one-shot HSE06 on r²SCAN+rVV10 orbitals and geometries run on M-phase (P21/c) ZrO2 (-111) film with 3 layers of metal ions and vacuum on both sides, bare (remark: not checked against measurements; the k-mesh can miss a band edge) finished: E_ea relative to the bulk conduction-band edge (mean of both sides) = 2.57 eV
r²SCAN+rVV10 run on a free-standing (001) film of 6 cation layers cut from polar orthorhombic (Pca21) HfO2, polar axis c, with 1 × (NH2⁻ added on the positive face and H⁺ added on the negative face) per 26 Å² cell (remark: not checked against measurements; sensitive to the arrangement of H; the k-mesh can miss a band edge) finished: bulk-referenced electron affinity (positive polarization face) = 0.57 eV, electron affinity from the bulk CBM at the negative polar surface = 1.86 eV
HSE06 on r²SCAN+rVV10 geometries run on M-phase (P21/c) Hf0.5Zr0.5O2 (100) film with 6 layers of metal ions and vacuum on both sides, Hf and Zr in alternate planes, with 1 NH3 taken up on each face per 27 Å² cell (remark: not checked against measurements; sensitive to the arrangement of H; the k-mesh can miss a band edge) finished: E_ea relative to the bulk conduction-band edge (mean of both sides) = 1.18 eV